Computed values

formula, case, method, remark, result
Si(111) terminated with one H per outermost Si atom, "etch step (*Si)GeBr3 + H(g) → *Si• + GeHBr3(g) (H• breaking the last Ge-Si back bond, from the Ge side), 1.15 nm² cell", HSE06-D3(BJ)//r²SCAN+rVV10 with a ωB97M-V cluster correction, r2SCAN+rVV10 missed its lab check on barriers; its electronic state is in doubt; semilocal DFT tends to lower or remove radicals' barriers; the saddle covers only a later part of the step, largest cumulative energy rise from any state to a later one on the reaction and desorption pathway 0.52 eV
near-surface O migration away from the bulk at stepped Ir(211), "the most weakly bound atom of an adsorbed layer of 9.6 O atoms/nm² (7 per cell), with the others left on the surface, from its most stable site up to 2.15 Å deep to that on the surface", rev-vdW-DF2, "not checked against measurements; metastable, as a structure with another adatom moved lies lower; the saddle leads to a state with another adatom moved", overall activation barrier E_a (not ZPE-corrected) 0.07 eV
Cu(100) with 1.0 Br per nm² on its terrace, "etch step *CuBr + *Br → CuBr2(g) (the Cu is an adatom, and takes Br from the terrace), 1.01 nm² cell", rev-vdW-DF2//r²SCAN+rVV10, not checked against measurements; a higher saddle may lie on the way; its electronic state is in doubt; the open-shell product is less sure, largest cumulative energy rise from any state to a later one on the reaction and desorption pathway 3.38 eV
α-cristobalite SiO₂(101) with 4.9 Q3 silanols (single Si-OH) per nm², "reaction Y-O-H* + Hf(NMe2)4 → Y-O-Hf(NMe2)3* + HNMe2 (next cycle's ligand exchange; following O-H* + YCp3 → O-Y(C5H5)2* + CpH and then O-Y(C5H5)2* + H2O → O-Y(C5H5)(OH)* + CpH and then O-Y(C5H5)(OH)* + H2O → O-Y(OH)2* + CpH; the grafted Y is bonded to three O and one OH of the surface), 1.63 nm² cell", rev-vdW-DF2//r²SCAN+rVV10, "r2SCAN+rVV10 missed its lab check on barriers; a barrierless path may exist; a lower path may exist; a surface group had already gained or lost an atom, unlike in the equation; includes a rearrangement after desorption; the reference surface relaxed to a lower form; the starting fragment isn't quite the equation's", "max(E_j − E_i) over all states i and later states j of the reaction path, including the desorbed state 0.19 eV"
aminated monoclinic-phase HfO₂(001) whose surface holds 3.8 bridging NH₂ and 3.8 bridging OH per nm², "etch step *Hf + *NH2 + HCl(g) → *Hf-Cl + NH3(g) (HCl turning NH2 into NH3), 1.06 nm² cell", r²SCAN+rVV10, "not checked against measurements; a better way to the gas may need less; no saddle was found; the barrier from the intact adsorbed state is unknown; the surface is metastable, as it has a lower form", largest cumulative energy rise from any state to a later one on the reaction and desorption pathway 1.24 eV
hydrogen ingress at the (100) face of rhodium, "1.7 H atoms/nm², from its most stable site up to 2.15 Å deep to that 2.15 to 4.3 Å deep", RPBE on rescaled rev-vdW-DF2 geometries, -, overall activation barrier E_a (not ZPE-corrected) 0.36 eV
O-covered Mo(110) (8.0 O atoms per nm² on the terrace), "etch step *MoO + *O → MoO2(g) (the Mo is an adatom, and takes O from the terrace), 1.12 nm² cell", RPBE//r²SCAN+rVV10, not checked against measurements; the open-shell product is less sure, largest cumulative energy rise from any state to a later one on the reaction and desorption pathway 3.33 eV
inward nitrogen diffusion at IrSi(011) (Si-terminated), "axes b < a < c, 1.3 N atoms/nm², from its most stable site on the surface to that up to 2.15 Å deep", BEEF-vdW on rescaled rev-vdW-DF2 geometries, "not checked against measurements; a whole plane shifted sideways, so it may depend on the slab's size", overall activation barrier E_a (not ZPE-corrected) 2.02 eV
Cl-covered Ru(0001) (4.0 Cl atoms per nm² on the terrace), "etch step *RuO + *Cl → RuOCl(g) (the Ru is an adatom, and takes Cl from the terrace), 1.01 nm² cell", rev-vdW-DF2//r²SCAN+rVV10, not checked against measurements; a higher saddle may lie on the way; a structure isn't fully relaxed; its electronic state is in doubt; the open-shell product is less sure, largest cumulative energy rise from any state to a later one on the reaction and desorption pathway 5.21 eV
"F-covered monoclinic ZrO₂(1̄11), 18.0 F atoms/nm²", "ligand transfer F* + AlCl(CH3)2 → Cl* + AlF(CH3)2, which hands Cl to a top Zr atom (originally bonded to 5 F and 3 O), 1.33 nm² cell", ωB97M-V//r²SCAN+rVV10, "r2SCAN+rVV10 missed its lab check on barriers; a higher saddle may lie on the way; other bonds change too; the barrier may be largely the molecule's release from another site; the product has a lower form; the starting site has a lower form; the surface is metastable, as it has a lower form", largest cumulative energy rise from any state to a later one on the reaction and desorption pathway 2.45 eV
outward diffusion of H at the ferromagnetic Co(0001) surface, "2.1 H atoms/nm², from its most stable site 2.15 to 4.3 Å deep to that up to 2.15 Å deep", rev-vdW-DF2, -, overall activation barrier E_a (not ZPE-corrected) 0.65 eV; change in the energy barrier on including zero-point energy 0.04 eV; pre-exponential factor k_0 of the rate coefficient at 300 °C 9.1e+12 s⁻¹
outward diffusion of O at the Si-terminated C54-TiSi2(111) surface, "axes a < b < c, the most weakly bound atom of an adsorbed layer of 10.3 O atoms/nm² (7 per cell), with the others left on the surface, from its most stable site up to 2.15 Å deep to that on the surface", BEEF-vdW on rescaled rev-vdW-DF2 geometries, "not checked against measurements; the clean surface is partly reconstructed; metastable, as a structure with another adatom moved lies lower", overall activation barrier E_a (not ZPE-corrected) 2.23 eV